| compound | symmetry | system | method | remark | formation energy E_f [eV] |
|---|---|---|---|---|---|
| AlSCl | P21/m | point defect Cl_i×, 48-atom supercell, elemental reference states | rVV10 | doubtful: the cell isn't fully relaxed | 1.33 |
| InAl3As4 | I212121 | neutral Li interstitial, 32-atom cell, from the pure elements | r2SCAN meta-GGA | - | 0.51 |